When tetrakis(dimethylamido)hafnium adsorbed on a full inhibitor layer of 1-octanethiol (bound by OctSH + OH* → C8H17S* + H2O; 4.2 per nm²) on amorphous HfO2 with 6.7 OH/nm² (1.19 nm² cell) is calculated with r²SCAN+rVV10 (remark: not checked against measurements; one patch of a glass that a learned potential made), the molecular adsorption energy (negative if bound) is -0.67 eV.